Calculated properties

At the r2SCAN+rVV10 level, the etch step (*Ge)SiH3 + HF(g) → *GeH + SiH3F(g) (HF breaking the last Si-Ge back bond) on (111) surface of germanium with every outermost atom terminated by a single hydrogen atom (simulation cell of 1.25 nm²) shows a change in the slab's outward dipole per simulation cell on going from the unreacted surface to the saddle point of -0.13 e Å, a Hirshfeld partial charge on the reacting germanium in the transition state of 0.01 e, a Hirshfeld partial charge on the reacting silicon in the transition state of 0.29 e, a Hirshfeld partial charge on the reacting fluorine in the transition state of -0.17 e, a Hirshfeld partial charge on the reacting hydrogen in the transition state of 0.04 e and a change in perpendicular dipole moment per cell from the starting surface to the end of the step (positive towards the vacuum, any evolved gas removed) of -0.01 e Å.